DFT results

At the TASK on r²SCAN geometries level, Si-doped GaN (P63mc, 2.08% of Ga sites substituted, 9.2×10²⁰ cm⁻³) (periodic dopants in the neutral charge state, lattice vectors of the r2SCAN-relaxed undoped host, spin-orbit effects omitted) (remark: not checked against measurements) shows a Fermi level above the conduction band edge of 1.147 eV.
According to DFT-r2SCAN, an O atom (bonded to 3 In and 1 Zn at 2.04 to 2.57 Å) in a-InZnO (In:Zn = 2:1) (quenched sample no. 2, free of defects) (remark: such values missed their lab check; a learned potential made the glass) has a quadrupole coupling C_Q of ¹⁷O of 1.90 MHz and a field-gradient asymmetry η of 0.61.
At the ωB97M-V/SMD//B3LYP-D4 with no outer waters level, [B(C₆H₄O₂)(OH)₂]- in aqueous media (tetrahedral, singlet, ligand bound by 2 phenolic O; ligand, in any protonation state: catecholate) shows an intrinsic atomic orbital charge on B of 0.91 e, an intrinsic atomic orbital charge on the catecholate ligand of -1.05 e, a mean intrinsic atomic orbital charge per hydroxide ligand of -0.43 e and an intrinsic atomic orbital charge on the most positive H of 0.393 e.
At the r²SCAN+rVV10 level, Ca-Si codoped zincblende AlN with 16.7% and 16.7% of the cations replaced, respectively (zero stress, one Al₃₂Ca₈Si₈N₄₈ special quasirandom structure (SQS)) (remark: not checked against measurements) shows a lattice constant a of 4.466 Å.
According to HSE06 ΔSCF on r²SCAN+rVV10 geometries, a surface N atom (bonded to H and Si, and to Si of the adsorbate; donating an H bond to N; level with the adsorbate-free surface's top heavy atom) beside the adsorbed product of the step N-H* + Si2H6 → N-SiH3* + SiH4 on β-Si3N4(0001) with 6.0 NH2 and 6.0 NH per nm² (coverage 0.67 per nm²) (remark: its lab check passed, but had no case like this; the product may have lower forms) has a core-level N 1s binding energy (from the vacuum level of the adsorbate-free surface, calibrated to one measured line) of 401.54 eV and a core-level N 1s binding-energy shift (relative to the substrate's own line) of 1.11 eV.
At the B2GP-PLYP-D3(BJ)//ωB97X-D3(BJ) level, the gas-phase dissociation MoO2(Me-amd) → MoO2 + Me-amd (Me-amd: N,N'-dimethylacetamidinato) (remark: not checked against measurements) shows a bond dissociation energy at 0 K of 5.29 eV.
At the DFT-r2SCAN level, an O atom (bonded to 1 In and 3 Zn; to 1 In and 2 Zn without the defect; 3.38 Å from the defect) at an O vacancy (charge 0; the missing O was bonded to 1 In and 3 Zn; nearest metals Zn at 1.8 Å, Zn at 1.8 Å, Zn at 1.8 Å, In at 2.2 Å and Zn at 3.1 Å) in a-InZnO (In:Zn = 1:3) (remark: not checked against measurements; a learned potential made the glass; includes a lasting rearrangement of the glass; with the core hole its sign may differ) shows an initial-state O 1s binding-energy shift (relative to its element's mean in the defect-free film) of -0.49 eV and an initial-state O 1s binding-energy shift (relative to the same atom without the defect) of 0.04 eV.
According to DFT-HSE06, Al on Si's site in a stack of amorphous SiO2 between Mo(110) electrodes with 1.8 more O per nm² (6.6 Å from the electrode's outer plane at interface 1, in the amorphous SiO2, at a site bonded to 4 O, 8.9×10¹³ per cm²) (remark: one site in one model; includes a wider rearrangement of the stack; a lone defect's would differ; a hybrid's energy for a metal is a doubtful reference; not checked against measurements) has a formation energy at the electrode's Fermi level (against fcc Al and Si) of -0.36 eV.
According to optB88-vdW//rev-vdW-DF2, atomic N adlayer on Al-terminated Al₃Ti(110) (1.4 nm² of surface per periodic cell) (remark: not checked against measurements; lies above a mixture of thinner and denser layers in rev-vdW-DF2) has a mean formation energy per adsorbate (2.1 per nm², against N2(g)) of -1.51 eV and a mean formation energy per adsorbate (4.3 per nm², against N2(g)) of -1.44 eV.
At the PBEsol on rescaled r²SCAN geometries level, a neutral Rh vacancy in RhSi in Pnma (removed Rh referred to the pure element) (remark: not checked against measurements) shows a formation energy of 2.87 eV.
According to r²SCAN+rVV10, layered hexagonal GaN alloyed with Zn and Ti (8.33% and 8.33% of the cation sublattice, respectively), flat layers imposed (zero stress, one Ga₄₀Zn₄Ti₄N₄₈ special quasirandom structure (SQS)) has a volume per cation site of 22.28 Å³ and a c/a ratio of 1.406.
At the DFT-PBEsol level, polar orthorhombic (Pca21) Hf0.5Zr0.5O2 with Si on 9.38% of the cation sites (stress-free, one quasi-random Zr15Hf14Si3O64 cell) (remark: not checked against measurements; uncertain, as one strain is very soft) shows a Hill bulk modulus of 151 GPa and a Hill shear modulus of 74 GPa.
According to harmonic transition-state theory on rev-vdW-DF2, *CH₃I → *CH₃ + *I on t-WSi₂(112) (tetragonal phase, Si-terminated) (remark: this method missed its lab check on barriers) has a log10 of the forward rate constant in s⁻¹ (200 °C) of 8.1, a log10 of the forward rate constant in s⁻¹ (300 °C) of 8.8, a log10 of the forward rate constant in s⁻¹ (400 °C) of 9.3, a log10 of the backward rate constant in s⁻¹ (300 °C, per site at unit coverages) of -9.7 and a log10 of the reaction probability per collision from the gas (300 °C) of -1.8.
At the harmonic transition-state theory on optB88-vdW//rev-vdW-DF2 level, loss of one Cl atom from adsorbed SiBr₂Cl to the surface, forming SiBr₂* and Cl*, on Si-terminated NbSi₂(101̄2) (remark: the same calculation in rev-vdW-DF2 missed its lab check on barriers) shows a log10 of the forward rate constant in s⁻¹ (200 °C) of 10.0, a log10 of the forward rate constant in s⁻¹ (300 °C) of 10.4, a log10 of the forward rate constant in s⁻¹ (400 °C) of 10.7 and a log10 of the backward rate constant in s⁻¹ (300 °C, per site at unit coverages) of 8.3.
At the HSE06 on r²SCAN geometries level, an O atom (bonded to 1 In, 1 Ga and 1 Zn at 1.78 to 2.10 Å) in amorphous multicomponent oxide with In, Ga and Zn cations in a mole ratio of 1:1:2 (quenched sample no. 5, free of defects) (remark: such values missed their lab check; a learned potential made the glass; the sign means little, as η is near 1) shows a quadrupole coupling C_Q of ¹⁷O of -4.31 MHz.
At the detailed balance with unit sticking on optB88-vdW//rev-vdW-DF2 level, SiI₃CH₃ on the Si-terminated (101̄2) surface of TaSi₂ (remark: the same calculation in rev-vdW-DF2 missed its lab check on binding energies) shows a log10 of the desorption rate constant in s⁻¹ (200 °C) of 10.2, a log10 of the desorption rate constant in s⁻¹ (300 °C) of 11.4 and a log10 of the desorption rate constant in s⁻¹ (400 °C) of 12.1.